Calculated properties

crystal & space group & system & method & remark & result \\
\hline
YNiB4 & I4/mmm & - & r²SCAN & - & second-highest principal plasma energy divided by the highest 0.97; solar absorptance α$_{s}$ (flat surface) 49 %; daylight transmittance at a film thickness of 10 nm 31 %; localized surface plasmon resonance quality factor −ε$_{1}$/ε$_{2}$ at 633 nm 0.00; power reflection coefficient at 633 nm 50 %; absolute reflectance anisotropy between polarizations at 633 nm 8 points \\
Zr$_{3}$Te & #82 & - & r²SCAN & - & second-highest principal plasma energy divided by the highest 1; solar absorptance α$_{s}$ (flat surface) 43 %; daylight transmittance at a film thickness of 10 nm 22 %; localized surface plasmon resonance quality factor −ε$_{1}$/ε$_{2}$ at 633 nm 0.00; power reflection coefficient at 633 nm 57 %; absolute reflectance anisotropy between polarizations at 633 nm 0 points \\
MgCu$_{2}$ & #194 & - & r²SCAN & - & second-highest principal plasma energy divided by the highest 1; solar absorptance α$_{s}$ (flat surface) 17 %; daylight transmittance at a film thickness of 10 nm 36 %; localized surface plasmon resonance quality factor −ε$_{1}$/ε$_{2}$ at 633 nm 1.86; power reflection coefficient at 633 nm 80 %; absolute reflectance anisotropy between polarizations at 633 nm 6 points \\
BiInO$_{4}$ & #65 & - & r2SCAN+rVV10 & only rough, in a semimetal & second-highest principal plasma energy divided by the highest 0.91 \\
Ga$_{2}$BiAs & #115 & - & r2SCAN+rVV10 & only rough, in a semimetal & second-highest principal plasma energy divided by the highest 1 \\
Ga4As3N & P-43m & - & r²SCAN & only rough, in a semimetal & second-highest principal plasma energy divided by the highest 1 \\
chalcopyrite ZnGeSb$_{2}$ & #122 & wavelength: 633, thickness: 10 & GGA-PBEsol & only rough, in a semimetal & second-highest principal plasma energy divided by the highest 0.95 \\
InGeBi & #62 & - & r2SCAN+rVV10 & - & second-highest principal plasma energy divided by the highest 0.83; solar absorptance α$_{s}$ (flat surface) 18 %; daylight transmittance at a film thickness of 200 nm 0.00 %; localized surface plasmon resonance quality factor −ε$_{1}$/ε$_{2}$ at 555 nm 1.28; power reflection coefficient at 555 nm 81 %; absolute reflectance anisotropy between polarizations at 555 nm 2 points \\
ordered NiGe$_{0.25}$Si$_{0.75}$ & #11 & - & r²SCAN & - & second-highest principal plasma energy divided by the highest 0.96; solar absorptance α$_{s}$ (flat surface) 46 %; daylight transmittance at a film thickness of 200 nm 0.00 %; localized surface plasmon resonance quality factor −ε$_{1}$/ε$_{2}$ at 555 nm 0.00; power reflection coefficient at 555 nm 53 %; absolute reflectance anisotropy between polarizations at 555 nm 5 points \\
Ta3Al & Cmcm & - & r²SCAN & - & second-highest principal plasma energy divided by the highest 0.90; solar absorptance α$_{s}$ (flat surface) 41 %; daylight transmittance at a film thickness of 10 nm 19 %; localized surface plasmon resonance quality factor −ε$_{1}$/ε$_{2}$ at 633 nm 0.00; power reflection coefficient at 633 nm 57 %; absolute reflectance anisotropy between polarizations at 633 nm 3 points \\
La$_{2}$Ni$_{5}$Cu$_{12}$ & #166 & - & r²SCAN & - & second-highest principal plasma energy divided by the highest 0.89; solar absorptance α$_{s}$ (flat surface) 35 %; daylight transmittance at a film thickness of 200 nm 0.00 %; localized surface plasmon resonance quality factor −ε$_{1}$/ε$_{2}$ at 555 nm 0.36; power reflection coefficient at 555 nm 61 %; absolute reflectance anisotropy between polarizations at 555 nm 7 points \\
nickel monophosphide & #61 & - & r2SCAN+rVV10 & - & second-highest principal plasma energy divided by the highest 0.86; solar absorptance α$_{s}$ (flat surface) 44 %; daylight transmittance at a film thickness of 10 nm 23 %; localized surface plasmon resonance quality factor −ε$_{1}$/ε$_{2}$ at 633 nm 0.00; power reflection coefficient at 633 nm 54 %; absolute reflectance anisotropy between polarizations at 633 nm 9 points \\
Pr$_{2}$BiN & #129 & - & r²SCAN & only rough, in a semimetal & second-highest principal plasma energy divided by the highest 0.93 \\
Sc$_{3}$SbTe$_{2}$ & #166 & - & r2SCAN+rVV10 & - & second-highest principal plasma energy divided by the highest 0.94; solar absorptance α$_{s}$ (flat surface) 60 %; daylight transmittance at a film thickness of 10 nm 50 %; localized surface plasmon resonance quality factor −ε$_{1}$/ε$_{2}$ at 633 nm 0.00; power reflection coefficient at 633 nm 34 %; absolute reflectance anisotropy between polarizations at 633 nm 1 points \\
MnPd$_{2}$As & #225 & - & r²SCAN & - & second-highest principal plasma energy divided by the highest 1; solar absorptance α$_{s}$ (flat surface) 46 %; daylight transmittance at a film thickness of 10 nm 25 %; localized surface plasmon resonance quality factor −ε$_{1}$/ε$_{2}$ at 633 nm 0.00; power reflection coefficient at 633 nm 48 %; absolute reflectance anisotropy between polarizations at 633 nm 0 points \\
MnP-type PtGe & Pnma & - & r²SCAN & - & second-highest principal plasma energy divided by the highest 0.88; solar absorptance α$_{s}$ (flat surface) 45 %; localized surface plasmon resonance quality factor −ε$_{1}$/ε$_{2}$ at 1064 nm 0.07; power reflection coefficient at 1064 nm 55 %; absolute reflectance anisotropy between polarizations at 1064 nm 18 points \\